At the AM05 level, a Hf atom occupying a Ti lattice site (next to 3 C) in rhombohedral Ti5Al2C2N [R-3m] (substitution level 1/20) (remark: doubtful: it includes the strain energy of another functional's geometry) shows a substitution energy of 0.30 eV.
According to PET-MAD-S 1.6 (machine-learned potential), monoclinic BeCdHgTe3 [Cm] has a lowest Γ-point phonon frequency excluding acoustic modes (imaginary reported as negative) of 30.07 cm⁻¹.